Simulation summary

1. gaseous BH2, name: boron dihydride: ωB97M-V without VV10//ωB97X-D3(BJ) dipole moment 0.50 D
2. neutral B atom interacting with a neutral Lu atom in vacuum, lowest electronic state located, positive if the negative end points away from Lu: scalar-relativistic r²SCAN dipole moment (1.6 Å apart) 6.37 D, dipole moment (1.8 Å apart) 3.74 D, dipole moment (2 Å apart) 3.04 D
3. neutral Rb atom interacting with a neutral Cd atom in vacuum, lowest electronic state located, positive if the negative end points away from Cd: scalar-relativistic r²SCAN dipole moment (0.7 Å apart) -4.92 D, dipole moment (0.8 Å apart) -4.47 D, dipole moment (0.9 Å apart) -4.41 D, dipole moment (1 Å apart) -4.77 D, dipole moment (1.1 Å apart) -5.24 D, dipole moment (1.2 Å apart) -5.75 D
4. gaseous AlH(NHtBu), name: (tert-butylamido)hydridoaluminium: ωB97M-V without VV10//ωB97X-D3(BJ) dipole moment 1.37 D
5. gaseous GaCl2(OPh), name: dichloro(phenoxo)gallium: ωB97M-V without VV10//ωB97X-D3(BJ) dipole moment 1.04 D
6. gaseous hmds, name: bis(trimethylsilyl)aminyl radical: ωB97M-V without VV10//ωB97X-D3(BJ) dipole moment 1.04 D
7. neutral Cl atom interacting with a neutral Ba atom in vacuum, lowest electronic state located, positive if the negative end points away from Ba: scalar-relativistic r²SCAN dipole moment (2 Å apart) 1.35 D, dipole moment (2.2 Å apart) 2.26 D
8. gaseous Mo(OSiH2OSiH2OH)(N(CH3)2)3: ωB97X-D3(BJ) dipole moment 4.57 D